Within a mean-field microkinetic model on RPBE//rev-vdW-DF2 (worse than guessing on published processes), thermal ALD of NiSi2 on Si-terminated NiSi2(111) from Ni(dmap)2, then SiH4, then H2 (doses: 10 Pa for 2 s then 100 Pa for 10 s then 100 Pa for 10 s, with 5 s purges, dmap: 1-dimethylamino-2-propoxide) (remark: this model missed its lab check; growth from the precursor alone may be false; the model has no sink for the precursor's carbon, so any that stays limits growth; saturation is unsure, as dense layers rebuild the surface; no growth of NiSi2; that may be false, as this functional puts deposition too far uphill) is found to have a net Ni GPC at 100 °C of 0.00 atoms/nm², a net Si GPC at 100 °C of 0.00 atoms/nm², a net Ni GPC at 200 °C of 0.00 atoms/nm², a net Si GPC at 200 °C of 0.00 atoms/nm², a net Ni GPC at 300 °C of 0.00 atoms/nm² and a net Si GPC at 300 °C of 0.00 atoms/nm².